## SrGe5(P2Se6)3 [Pc, monoclinic]
r2SCAN+rVV10 results
enthalpy of formation: -0.32 eV atom⁻¹

## Ca2CuOsO6 [P-1, triclinic]
r2SCAN+U results
enthalpy of formation: -2.06 eV atom⁻¹

## WC-type ZrSe [P-6m2, hexagonal]
DFT-r2SCAN results
enthalpy of formation: -1.55 eV atom⁻¹

## ordered SrZr0.5Ti0.5B2O6 [P-1, triclinic]
DFT-r2SCAN results
enthalpy of formation: -3.10 eV atom⁻¹

## Ba2CuO3 [Immm, orthorhombic]
r2SCANh results
enthalpy of formation: -2.19 eV atom⁻¹

## Li5Ag4GeSb2 [P3m1, trigonal]
DFT-r2SCAN results
enthalpy of formation: -0.36 eV atom⁻¹

## LiSc3Se4 [I4/mmm, tetragonal]
DFT-r2SCAN results
enthalpy of formation: -1.83 eV atom⁻¹

## Cu3In2GaO6 [C2/m, monoclinic]
r2SCAN+U results
enthalpy of formation: -1.46 eV atom⁻¹

## CaP4 [P21/c, monoclinic]
DFT-r2SCAN results
enthalpy of formation: -0.60 eV atom⁻¹

## CaTa2O6 [C2/m, monoclinic]
DFT-r2SCAN results
enthalpy of formation: -3.24 eV atom⁻¹

## chalcopyrite CaGeN2
r2SCANh results
enthalpy of formation: -0.80 eV atom⁻¹

## ZnAl5 [P63/mmc, hexagonal]
DFT-r2SCAN results
enthalpy of formation: 0.01 eV atom⁻¹

## IrVO4 [I41md], no spin
r2SCAN+U results
enthalpy of formation: -1.70 eV atom⁻¹

## Cs5ScWO4(BO3)2 [P21, monoclinic]
DFT-r2SCAN results
enthalpy of formation: -2.53 eV atom⁻¹

## Cu13Mg6Co3RhSb3O26 [C2, monoclinic]
r2SCAN+U results
enthalpy of formation: -1.52 eV atom⁻¹

## Co3Mn10N13 [R3m, rhombohedral]
DFT-r2SCAN results
enthalpy of formation: -0.41 eV atom⁻¹